Computed values

At the HSE level, InGaAl4N2As4 in C2/m shows an electronic DOS in a window of about ±0.4 eV centered on the Fermi energy of 0.189 states/eV per atom.

According to r²SCAN, ScAuSn in Pnma, #62 has an electronic DOS in a window of about ±0.4 eV centered on the Fermi energy of 0.545 states/eV per atom and an energy relative to the P-62m phase of 16.40 meV per atom.

According to GGA-PBEsol, Zr2WTi2C5 in R3m, #160 (R3m atomic arrangement with 12% mixed pairs) has an electronic DOS in a window of about ±0.4 eV centered on the Fermi energy of 0.236 states/eV per atom, a Hill shear modulus of 193.8 GPa, a Hill-averaged Young's modulus of 470.6 GPa, an energy measured from that of the R-3m ordering with an unlike-pair fraction of 0% of 2.115 meV per atom, a Poisson's ratio νH in the Hill approximation of 0.214 and a longitudinal sound velocity vl (polycrystalline) of 8.235 km/s.

At the DFT-LDA level, Ca3Cu3Ga6Sn2Si in C2 shows an electronic DOS in a window of about ±0.4 eV centered on the Fermi energy of 0.254 states/eV per atom.